Computed values

wurtzite SiGe (space group P6_3mc) | GW (G0W0@PBE) | theoretical band gap 0.92 eV [experiment: Si0.5Ge0.5 (alloy, amorphous): optical gap = 1.45 eV (film, hydrogenated a-Si,Ge:H, about 50 at.% Ge, glow discharge, Tauc plot)]
lithium sulfide (space group Fm-3m), at 4 GPa | PBE0 | theoretical band gap 4.98 eV
ZrTiGe2 (space group Amm2), on the lattice of TiTaGe2 | PBEsol | theoretical band gap 0.00 eV
RePtS3Se (space group P3m1) | TPSS | theoretical band gap 0.00 eV
Cu4As2Se (space group P-6m2) | r2SCAN | theoretical band gap 0.00 eV
rock salt hafnium carbide (space group Fm-3m), +1.5% biaxial strain in the (110) plane | PBE+SOC | theoretical band gap 0.00 eV
Nb5O12 (space group C2), +1.6% biaxial strain in the (100) plane, other dimensions held | PBE | theoretical band gap 0.00 eV
ZrHfCa2O6 (space group P4/mmm) | HSE06@PBE | theoretical band gap 5.38 eV
GaVC2 (space group R3m) | LAK | theoretical band gap 0.67 eV
Ta2MoO8 (space group Cmmm) | vdW-DF-cx | theoretical band gap 0.00 eV
SnPb4Se5 (space group R-3m), +1% biaxial strain in the (0001) plane | PBEsol | theoretical band gap 0.00 eV
TaBiPb2O6 (space group Fm-3m) | optB88-vdW | theoretical band gap 0.76 eV
Al2YLaO6 (space group R32), -1% uniaxial strain along [0001] | RPBE | theoretical band gap 4.57 eV
Ba3ZrTi2O9 (space group P4mm), -3.6% biaxial strain in the (001) plane | AM05 | theoretical band gap 1.69 eV
CdCl2-type cadmium bromide (space group R-3m) | rev-vdW-DF2 | theoretical band gap 2.50 eV [experiment: band gap = 4.5 eV]
SnCsBrI2 perovskite (space group P4/mmm) | PBE | theoretical band gap 0.33 eV [experiment: SnCsBrI2 (phase not stated): optical gap = 1.37 eV (Tauc plot)]
Sc2InN3 (space group I4/mmm), +1.5% uniaxial strain along [110], other dimensions held | LDA | theoretical band gap 0.44 eV
Co4BC (space group I422), no spin | PBEsol | theoretical band gap 0.00 eV
Pb3CGe2 (space group Cm) | PBE | theoretical band gap 0.00 eV
BaFCl (space group P4/nmm) | HSE06@PBE | theoretical band gap 6.81 eV
Sc4AlN5 (space group R-3m) | HSE06 | theoretical band gap 1.18 eV
SnZnO2 (space group P4mm) | HSE06@PBE | theoretical band gap 2.33 eV
TaLaMg2O6 (space group R-3) | PBEsol | theoretical band gap 4.29 eV
MgSiO3 (space group R32) | HSE06@PBE | theoretical band gap 6.82 eV [experiment: MgSiO3 (enstatite, Pbca): band gap = 8.8 eV (300 K, normal-incidence specular reflectance)]